β-silicon carbide, Sb at the Si position (Sb_Si), 1 in 27
functional: GGA-PBEsol
remark: doubtful
ΔE_sub: 3.77 eV

WMoO6 (space group P4mm), Ta substituting for W, 1 in 4
functional: GGA-PBE
remark: doubtful
ΔE_sub: -0.64 eV

HgZn2S3 (space group P3m1), P at the S position (P_S) (site 5 of 6), 1 in 18
functional: r²SCAN
ΔE_sub: 1.59 eV

TaWS3Se (space group P3m1), As at the Se position (As_Se), 1 in 4
functional: PET-OMAD-S (machine-learned potential)
remark: doubtful: it includes the strain energy of another functional's geometry
ΔE_sub: 1.14 eV

YScGaN3 (space group P3m1), Pb at the Ga position (Pb_Ga), 1 in 4
functional: GGA-PBE
remark: doubtful: it includes the strain energy of another functional's geometry
ΔE_sub: 3.19 eV

Sn3S5Se (space group P3m1), As substituting for S (site 1 of 5), 1 in 20
functional: PBE+D3(BJ)
ΔE_sub: 1.81 eV

delta-titanium mononitride, C at the N position (C_N), 1 in 16
functional: SevenNet-l3i5 (machine-learned potential)
ΔE_sub: 1.70 eV

Si4Ge3Sn (space group P3m1), In at the Sn position (In_Sn), 1 in 4
functional: GGA-PBEsol
ΔE_sub: 0.30 eV

titania (space group I41/amd), Al at the Ti position (Al_Ti), under +2.4% of biaxial strain in the (001) plane, 1 in 8
functional: GGA-PBEsol
ΔE_sub: 3.18 eV

B20 PtGa, Cd at the Ga position (Cd_Ga), 1 in 16
functional: GGA-PBE
ΔE_sub: 1.00 eV

AlGaO3 (space group P-1), Pb at the Al position (Pb_Al), 1 in 6
functional: PET-OMat-S (machine-learned potential)
ΔE_sub: 7.10 eV

Hf3TiC4 (space group Cmmm), Mn at the Ti position (Mn_Ti), 1 in 4
functional: PET-OMat-S (machine-learned potential)
ΔE_sub: 3.10 eV